Simulation summary

compound, case, method, remark, result
otherwise H-covered 4H-SiC(000-1) with bilayer steps, "reaction BH2* → BH* + H* (decomposition of an adsorbed fragment; the group's H moves to a surface Si atom that is two bonds from its site) at two neighbouring atoms of a step's edge (Si-BH2 and bare Si), 2.62 nm² cell", r2SCAN+rVV10, -, change in activation barrier due to zero-point energy -0.07 eV; ΔZPE of reaction -0.04 eV
"hydroxylated α-Al2O3(0001), with 15.3 bridging OH per nm²", "reaction O-H* + O-Zr(OH)3* → (O)2Zr(OH)2* + H2O (condensation; following O-H* + ZrCl4 → O-ZrCl3* + HCl and then O-ZrCl3* + H2O → O-ZrCl2(OH)* + HCl and then O-ZrCl2(OH)* + H2O → O-ZrCl(OH)2* + HCl and then O-ZrCl(OH)2* + H2O → O-Zr(OH)3* + HCl; the grafted Zr is bonded to one O and two OH of the surface), cell area 1.37 nm²", r2SCAN+rVV10, -, ΔE_ZPE for the activation barrier -0.11 eV; ZPVE correction to the reaction energy to the separated products -0.09 eV
(0001) surface of β-Si3N4 covered with NH2 (6.0 nm⁻²) and NH (6.0 nm⁻²), "reaction N-H* + N-Ti(OiPr)3* → (N)2Ti(OiPr)2* + iPrOH (later ligand exchange; following N-H* + Ti(OiPr)4 → N-Ti(OiPr)3* + iPrOH; the grafted Ti is bonded to one NH of the surface), cell area 1.50 nm²", r2SCAN+rVV10, -, ΔE_ZPE for the activation barrier -0.02 eV
Si0.5Ge0.5(100)-2×1 with one H saturating the dangling bond of each dimer atom, "etch step H2O2(g) → H2O (near the surface, with no covalent bond to it) + O (on the site's neighbour Ge and a further Ge), with the surface's Ge-Ge parted (the first reaction of H2O2 near the Si-Ge back bond of (*Ge)(*GeH)(*Si)SiH), near the site: one Ge that starts bonded to Si at 2.40, Ge at 2.43, Ge at 2.45 and Ge at 2.45 Å, 1.22 nm² cell", r2SCAN+rVV10, one random arrangement of the alloy, zero-point vibrational energy (ZPVE) correction to the barrier height from the adsorbed state -0.09 eV; ΔE_ZPE of the transition state vs. separated reactants -0.06 eV; ZPE correction to the reactant adsorption energy 0.03 eV
a-SiO2 surface with an areal OH density of 4.1 × 10¹⁴ cm⁻², "reaction O-H* + O-Ta(NtBu)(NMe2)2* → (O)2Ta(NtBu)(NMe2)* + HNMe2 (later ligand exchange; following O-H* + Ta(NtBu)(NMe2)3 → O-Ta(NtBu)(NMe2)2* + HNMe2; the grafted Ta is bonded to one O of the surface), cell area 1.45 nm²", r2SCAN+rVV10, one patch of a glass that a learned potential made, ΔE_ZPE for the activation barrier -0.01 eV
bare InN(10-10), "reaction AlCl3(g) → AlCl2* + Cl* (dissociative adsorption; AlCl2 goes to the N atom and Cl to the In atom) at two top atoms that face each other across a trough (bare In and bare N), 1.61 nm² supercell", r2SCAN+rVV10, -, ZPE(TS) − ZPE(adsorbed state) -0.02 eV; ΔE_ZPE of the TS with respect to the separated reactants 0.03 eV; zero-point energy correction to the adsorption energy before reaction 0.04 eV; ZPE(product) − ZPE(separated reactants) 0.03 eV
bare AlSb(110), "reaction Sb(CH3)3(g) → Sb(CH3)2* + CH3* (dissociative adsorption; Sb(CH3)2 goes to the Sb atom and CH3 to the Al atom) at two bonded surface atoms (bare Al and bare Sb), 1.61 nm² supercell", r2SCAN+rVV10, -, ZPE(TS) − ZPE(adsorbed state) -0.08 eV; ΔE_ZPE of the TS with respect to the separated reactants -0.02 eV; zero-point energy correction to the adsorption energy before reaction 0.06 eV; ZPE(product) − ZPE(separated reactants) 0.02 eV
otherwise H-covered Ge(110), "reaction SiCl3* + H* → SiCl2* + HCl(g) (elimination from an adsorbed fragment; the group's Cl leaves with the other site's H) at two bonded surface atoms (Ge-SiCl3 and Ge-H), 1.36 nm² cell", r2SCAN+rVV10, -, change in activation barrier due to zero-point energy -0.09 eV
"hydroxylated (-111) surface of monoclinic HfO2, bearing 2.3 terminal and 2.3 bridging OH groups per square nanometre", "reaction O-SiH2(NEt2)* + H2O → O-SiH2(OH)* + HNEt2 (co-reactant's ligand exchange; following O-H* + SiH2(NEt2)2 → O-SiH2(NEt2)* + HNEt2; the grafted Si is bonded to one O of the surface), 1.31 nm² supercell", r2SCAN+rVV10, -, ZPE(TS) − ZPE(adsorbed state) 0.04 eV; ΔE_ZPE of the TS with respect to the separated reactants 0.15 eV; zero-point energy correction to the adsorption energy before reaction 0.11 eV; zero-point energy correction to the reaction energy from the separated reactants to the separated products 0.10 eV
otherwise H-covered Si(001)-2×1 with rebonded SB steps, "reaction SiH2CH3* + H* → SiH2* + CH4(g) (elimination from an adsorbed fragment; the group's CH3 leaves with the other site's H) at two neighbouring rebonded atoms at a step's foot (Si-SiH2CH3 and Si-H), 4.73 nm² cell", r2SCAN+rVV10, -, ZPE correction to Ea (initial state of the path as reference) -0.05 eV
clean InP(001)-(2×4) mixed-dimer reconstruction, "reaction As(CH3)3(g) → As(CH3)2* + CH3* (dissociative adsorption; As(CH3)2 goes to the P atom and CH3 to the In atom) at the two atoms of one dimer (bare In and bare P), cell area 2.77 nm²", r2SCAN+rVV10, -, ZPE contribution to Ea (from the adsorbed state) -0.06 eV; change in zero-point energy from the separated reactants to the transition state -0.03 eV; zero-point energy correction to the adsorption energy before reaction 0.03 eV; ZPVE correction to the reaction energy from separated reactants to the product -0.01 eV
hydroxylated bixbyite In2O3(111) with 3.4 bridging OH nm⁻², "reaction O-H* + SiH2Cl2 → O-SiH2Cl* + HCl (first ligand exchange), cell area 1.78 nm²", r2SCAN+rVV10, the saddle covers only part of the step, ZPE contribution to Ea (from the adsorbed state) 0.00 eV; change in zero-point energy from the separated reactants to the transition state 0.06 eV